monoclinic C₈H₅NO (P2₁/c) by r²SCAN + spin-orbit coupling => valence spin splitting 0.00 meV, valence spin splitting coefficient α 0.00 eV Å, conduction spin splitting 0.00 meV, conduction spin splitting coefficient α 0.00 eV Å
Na3AlBr6 (Cmc21) by r²SCAN + spin-orbit coupling => valence spin splitting 6 meV, conduction spin splitting 0.00 meV